DFT results

When an O atom (bonded to C and Si, and to Hf of the surface; one of 2 alike) of intact adsorbed Si(OEt)4 on (-111)-oriented monoclinic HfO2 after surface hydroxylation (2.3 × 10¹⁴ terminal and 2.3 × 10¹⁴ bridging OH groups/cm²) (at a coverage of 0.76/nm²) is calculated with r²SCAN ΔSCF on r²SCAN+rVV10 geometries (remark: its lab check passed, but had no case like this), the O 1s BE (vs. E_vac of the adsorbate-free surface, one-point calibration to experiment) is 536.75 eV, the oxygen 1s core-electron binding energy shift (ΔCEBE) from the same level in the substrate is 1.54 eV, the initial-state contribution to the substrate-referenced oxygen 1s binding-energy shift is 0.63 eV and the final-state relaxation term in BE(O 1s) − BE(substrate O 1s) is 0.91 eV.

When a surface O atom (bonded to Si, and to Al of the adsorbate; 0.4 Å below the adsorbate-free surface's top heavy atom; one of 3 alike) beside the adsorbed product of the step O-H* + (O)2AlCl* → (O)3Al* + HCl (earlier: AlCl3 monomer binds at O-H and loses Cl as HCl, then the grafted group loses Cl as HCl to another O-H) on amorphous SiO2 with 4.1 OH per nm² (coverage 0.69 per nm²) is calculated with HSE06 ΔSCF on r²SCAN+rVV10 geometries (remark: its lab check passed, but had no case like this; one small patch, and a learned potential made the glass; the surface is metastable, as it has a lower form; the product may have lower forms), the O 1s BE (vs. E_vac of the adsorbate-free surface, one-point calibration to experiment) is 537.45 eV and the oxygen 1s core-electron binding energy shift (ΔCEBE) from the same level in the substrate is -0.72 eV.

We ran PBEsol ΔSCF on r²SCAN+rVV10 geometries on an O atom (bonded to C and Ti, and to Al of the surface) of intact adsorbed Ti(OMe)4 on a-Al2O3 (7.2 OH/nm²) (at a coverage of 0.90/nm²) (remark: its lab check passed, but had no case like this; one small patch, and a learned potential made the glass; the surface is metastable, as it has a lower form) and found that its O 1s BE (vs. E_vac of the adsorbate-free surface, one-point calibration to experiment) is 537.63 eV and its oxygen 1s core-electron binding energy shift (ΔCEBE) from the same level in the substrate is 1.59 eV.

When an O atom (bonded to H and C, and to Ni of the surface) of intact adsorbed EtCOOH on NiSi(010) (clean surface, Pnma indexing, b = shortest axis) (at a coverage of 0.89/nm²) is calculated with PBEsol ΔSCF on r²SCAN+rVV10 geometries (remark: its lab check passed, but had no case like this; the thin slab distorts; the surface is metastable, as it has a lower form; at best metastable, as a reacted form is lower; a bond of the surface opens), the BE(O 1s) relative to the Fermi edge with single-line experimental calibration is 532.42 eV.

We ran PBEsol ΔSCF on r²SCAN+rVV10 geometries on an O atom (bonded to C, and to Si of the surface) of intact adsorbed MeCHO on a-Si3N4 with 4.3 NH2/nm² and 4.3 NH/nm² (at a coverage of 0.86/nm²) (remark: its lab check passed, but had no case like this; one small patch, and a learned potential made the glass; the surface is metastable, as it has a lower form; at best metastable, as a reacted form is lower) and found that its O 1s BE (vs. E_vac of the adsorbate-free surface, one-point calibration to experiment) is 535.14 eV.

When a surface O atom (bonded to 3 Ru, and to Si of the adsorbate; 0.4 Å above the adsorbate-free surface's top heavy atom) beside reacted SiMe3Cl (split into C3H9Si (on O) and Cl (on Ru)) on Ru(0001), with a quarter layer of O in hcp hollows (2×2) (coverage 0.99 per nm²) is calculated with r²SCAN ΔSCF on r²SCAN+rVV10 geometries (remark: its lab check passed, but had no case like this; other products may be lower), the BE(O 1s) relative to the Fermi edge with single-line experimental calibration is 530.62 eV.

When a surface O atom (bonded to H, Ga and In; donating an H bond to O; 0.3 Å below the adsorbate-free surface's top heavy atom) beside reacted HCl (split into Cl (on Zn) and H (on O)) on bare, unpassivated amorphous InGaZnO4 (at a coverage of 0.86/nm²) is calculated with r²SCAN ΔSCF on r²SCAN+rVV10 geometries (remark: its lab check passed, but had no case like this; one small patch, and a learned potential made the glass; other products may be lower), the O 1s BE (vs. E_vac of the adsorbate-free surface, one-point calibration to experiment) is 538.31 eV, the oxygen 1s core-electron binding energy shift (ΔCEBE) from the same level in the substrate is 2.27 eV, the initial-state contribution to the substrate-referenced oxygen 1s binding-energy shift is 1.35 eV and the final-state relaxation term in BE(O 1s) − BE(substrate O 1s) is 0.92 eV.

We ran HSE06 ΔSCF on r²SCAN+rVV10 geometries on an O atom (bonded to C) of intact adsorbed CO on pristine p(2×2)-reconstructed Si(100) with buckled dimers (at a coverage of 0.85/nm²) (remark: less sure, as electrons probably drifted into a level that the hole pulls down) and found that its O 1s BE (vs. E_vac of the adsorbate-free surface, one-point calibration to experiment) is 538.76 eV.